Computed values

* HfN2Zr (space group P-6m2), neutral missing zirconium atom (V_Zr), 48-atom simulation cell, with respect to the elemental phases: r2SCAN formation energy 3.94 eV